Calculated properties

GaAlN2 (Cm), under uniaxial strain of +2.25% in the [100] direction, other dimensions fixed by SevenNet-l3i5 (machine-learned potential) -> strain energy 5.480 meV/atom, tension-positive uniaxial stress 6.906 GPa
CsRbNaAlH6 (F-43m), (001) in-plane biaxial strain of +1% by AM05 -> strain energy 0.397 meV/atom, average in-plane stress (tensile positive) 0.421 GPa
MoPt2Au2 (P-3m1), uniaxial strain ∥ [1-100]: +1% by EAM (force field) -> strain energy 0.457 meV/atom, tension-positive uniaxial stress 0.946 GPa
alpha-ZnP2 (P4_32_12), biaxially strained by +3% in the (001) plane, cell otherwise fixed by DFT (r2SCAN) -> strain energy 18.87 meV/atom, average in-plane stress (tensile positive) 4.802 GPa
MgHg4Se4Te (I-4m2), (001) in-plane biaxial strain of +3.6% by r2SCAN+D3(BJ) -> strain energy 7.941 meV/atom, average in-plane stress (tensile positive) 1.150 GPa
Pd2In3 (P-3m1), uniaxial strain ∥ [0001]: +2.4% by BLYP (remark: doubtful) -> strain energy 2.715 meV/atom
Be3MgSeTe3 (R3m), uniaxial strain ∥ [0001]: -1.6% by DFT-PBEsol -> strain energy 2.079 meV/atom, tension-positive uniaxial stress -1.798 GPa
CdZn3Hg2S5Se (Cm), (001) in-plane biaxial strain of +1.2% by PET-MAD-S 1.6+D3(BJ) (machine-learned potential) -> strain energy 2.216 meV/atom, average in-plane stress (tensile positive) 1.288 GPa
zinc-blende SiGe (F-43m), (110) in-plane biaxial strain of +2% by DFT-PBEsol -> strain energy 9.551 meV/atom, average in-plane stress (tensile positive) 3.507 GPa
Mg2Zn2S3Se (P3m1), under uniaxial strain of +2% in the [11-20] direction, other dimensions fixed by DFT (LDA) -> strain energy 2.534 meV/atom, tension-positive uniaxial stress 1.977 GPa
YRu2GeSi (I4mm), +2% biaxial strain in the (001) plane by r2SCAN+SOC -> strain energy 12.42 meV/atom, average in-plane stress (tensile positive) 5.743 GPa
hexagonal WC (P-6m2), (11-20) in-plane biaxial strain of -3% by PET-MAD-S 1.6 (machine-learned potential) -> strain energy 47.82 meV/atom, average in-plane stress (tensile positive) -24.70 GPa
Zr3AgZn2 (P4/mmm), +1.6% biaxial strain in the (001) plane by PET-MAD-S 1.6 (machine-learned potential) -> strain energy 0.685 meV/atom, average in-plane stress (tensile positive) 0.297 GPa
Zn4SSe3 (Cm), -1.5% biaxial strain in the (001) plane, other dimensions held by PET-OMAD-S (machine-learned potential) -> strain energy 4.674 meV/atom, average in-plane stress (tensile positive) -2.401 GPa
AlInO2 (I4mm), +2% uniaxial strain along [110], other dimensions held by DFT (r2SCAN) -> strain energy 5.384 meV/atom, tension-positive uniaxial stress 5.664 GPa
ZrMoN (P4/nmm), uniaxial strain ∥ [110]: -0.5% by PET-OMat-S (machine-learned potential) -> strain energy 0.413 meV/atom, tension-positive uniaxial stress -1.998 GPa
SrPdH6 (R-3m), under uniaxial strain of -2.25% in the [0001] direction, other dimensions fixed by WC -> strain energy 1.023 meV/atom, tension-positive uniaxial stress -1.520 GPa
LaPtAs (I41md), +1.5% biaxial strain in the (110) plane by SevenNet-0 (machine-learned potential) -> strain energy 3.631 meV/atom, average in-plane stress (tensile positive) 1.669 GPa
half-Heusler NbRuSb (F-43m), (001) in-plane biaxial strain of -2.4% by DFT-PBEsol -> strain energy 20.69 meV/atom, average in-plane stress (tensile positive) -7.168 GPa
3R-MoS2 (R3m), -2.4% biaxial strain in the (0001) plane, other dimensions held by CHGNet 0.3.0+D3(BJ) (machine-learned potential) -> strain energy 17.41 meV/atom, average in-plane stress (tensile positive) -6.907 GPa
PbSe2 (I4/mcm), under uniaxial strain of +1.5% in the [100] direction, other dimensions fixed by DFT (r2SCAN) -> strain energy 1.291 meV/atom, tension-positive uniaxial stress 1.000 GPa
MgZnO2 (R3m), +1% biaxial strain in the (0001) plane by DFT (LDA) -> strain energy 1.537 meV/atom, average in-plane stress (tensile positive) 2.713 GPa
Ag2Al2STeSe2 (C2), +0.5% biaxial strain in the (001) plane by PET-OMAD-S (machine-learned potential) -> strain energy 0.255 meV/atom, average in-plane stress (tensile positive) 0.340 GPa
trigonal Se (P3_121), (10-10) in-plane biaxial strain of -3% by rev-vdW-DF2 -> strain energy 8.587 meV/atom, average in-plane stress (tensile positive) -1.724 GPa